Calculated properties

Compound; Case; Method; Remark; Result
saturated AlN(101̄0) with one Al–OH bond per topmost Al and one N–H bond per topmost N; those unreacted O-H bonds that were held in place (2 per cell) around the step O-H* + HfCl4 → O-HfCl3* + HCl, cell area 0.9 nm²; finite-field PBEsol; "not checked against measurements; each bond is taken as a local mode"; total IR absorption intensity of these bonds' stretches in the step's initial state (E-field along the surface normal) 21 km/mol
OH-terminated amorphous HfO₂ (6.7 OH nm⁻²); those unreacted O-H bonds that were held in place (4 per cell) around the step O-HfCl3* + H2O → O-HfCl2(OH)* + HCl (earlier: HfCl4 binds at O-H and loses Cl as HCl), cell area 1.2 nm²; finite-field PBEsol; "not checked against measurements; one small patch, and a learned potential made the glass; the product may have lower forms; each bond is taken as a local mode"; total IR intensity of their stretching modes after the reaction step (electric field normal to the surface) 203 km/mol
Si(100)-(2×1):H with one H bonded to each Si of every dimer; those unreacted Si-H bonds that were held in place (4 per cell) around the step Si-H* + Hf(OMe)4 → Si-Hf(OMe)3* + MeOH, cell area 1.2 nm²; finite-field PBEsol; "not checked against measurements; the product may have lower forms; each bond is taken as a local mode"; total IR intensity of their stretching modes after the reaction step (electric field normal to the surface) 44 km/mol
hydroxylated α-Al2O3(0001), with 15.3 bridging OH per nm²; those unreacted O-H bonds that were held in place (13 per cell) around the step O-H* + (O)2MoF4* → (O)3MoF3* + HF (earlier: MoF6 binds at O-H and loses F as HF, then the grafted group loses F as HF to another O-H), 1.4 nm² cell; finite-field PBEsol; "not checked against measurements; the product may have lower forms; each bond is taken as a local mode"; total IR intensity of their stretching modes after the reaction step (electric field normal to the surface) 160 km/mol